First-principles data

isotropic Eliashberg theory in r2SCAN predicts that D022-TiGa3 has a r2SCAN-based isotropic Migdal–Eliashberg critical temperature corrected for spin-orbit interaction where applicable of 0.0 K.
r2SCAN+rVV10 gives ordered BeGeAs0.5P1.5 (space group C2) an average volume per atom of 17.9 Å³/atom.